Computed values

When the gas-phase ion-pair formation e⁻ + TeMe(NCO) → TeMe⁺ + NCO⁻ + e⁻ is calculated with CCSD(T)//ωB97X-D3(BJ) (remark: not checked against measurements), the Eth (thermochemical, 0 K) is 7.34 eV.
We ran B2GP-PLYP-D3(BJ)//ωB97X-D3(BJ) on the gas-phase dissociative electron attachment e⁻ + ZnMe(tBu) → ZnMe⁻ + tBu (remark: not checked against measurements) and found that its Eth (thermochemical, 0 K) is 1.77 eV.